Computed values

[HSE06] ZnNi3O4 (Pm-3m): theoretical minimum vertical gap between the valence and conduction bands = 3.70 eV
[HSE06] lithium selenide (P6_3mc): theoretical minimum vertical gap between the valence and conduction bands = 3.89 eV
[HSE06] Cu2AlBS4 (I-4): theoretical minimum vertical gap between the valence and conduction bands = 3.00 eV
[HSE06] CdAlBiTe (R3m): theoretical minimum vertical gap between the valence and conduction bands = 0.56 eV